DFT (PBEsol) predicts that a nanosheet of ZrSnSSe3 has a workfunction of 5.85 eV. DFT (LDA) gives a sheet of ReSSe a workfunction of 4.64 eV. rSCAN gives a sheet of TiSnS2Se2 (remark: doubtful) a workfunction of 5.85 eV. WC gives a sheet of TiSSe (remark: doubtful) a workfunction of 5.52 eV. DFT (PBE) predicts that a nanosheet of NbWS4 has a workfunction of 5.92 eV. RPBE predicts that a nanosheet of TaTiS4 has a workfunction of 5.88 eV. DFT (PBE) gives a nanosheet of SnVS4 a workfunction of 6.01 eV. DFT (PBEsol) predicts that a sheet of MoTe2 has a workfunction of 4.57 eV. DFT (PBEsol) gives a nanosheet of ZrTe2 (uniaxially strained by +1% along a shortest lattice vector, transverse dimensions unchanged) a workfunction of 4.93 eV. DFT (r2SCAN) predicts that a nanosheet of CuSnO2 (remark: doubtful) has a workfunction of 5.28 eV. DFT (PBE) gives a nanosheet of Mo2NbS5Se (remark: doubtful) a workfunction of 5.67 eV. DFT (r2SCAN) gives a nanosheet of TaMoS2Se2 a workfunction of 5.73 eV. DFT (PBEsol) predicts that a nanosheet of VSn2PtS8 has a workfunction of 6.17 eV. WC predicts that a nanosheet of NbTeSe (remark: doubtful) has a workfunction of 5.32 eV. DFT (PBE) predicts that a nanosheet of TiTe2 (isotropic in-plane strain of +3.6%) has a workfunction of 4.97 eV. DFT (PBE) predicts that a sheet of LaBr2 has a workfunction of 4.00 eV. DFT (PBEsol) gives a sheet of TiSnSe4 (+4% biaxial strain in its plane) a workfunction of 6.02 eV. DFT (r2SCAN) gives a nanosheet of NbZrS2Te2 (isotropic in-plane strain of -2.4%) a workfunction of 4.80 eV. DFT (r2SCAN) predicts that a nanosheet of TaAsBr (remark: doubtful) has a workfunction of 4.04 eV. DFT (PBEsol) gives a sheet of Re2S3Se (remark: doubtful) a workfunction of 4.65 eV. RPBE predicts that a nanosheet of TaMoO4 (isotropic in-plane strain of +1.5%) has a workfunction of 7.40 eV. DFT (r2SCAN) gives a nanosheet of MoReS4 a workfunction of 4.63 eV. DFT (PBE) gives a sheet of CrSe2 (+4% uniaxial strain in its plane, at right angles to a shortest lattice vector) a workfunction of 5.59 eV. DFT (PBEsol) predicts that a nanosheet of AgGaSSe (remark: doubtful) has a workfunction of 5.63 eV.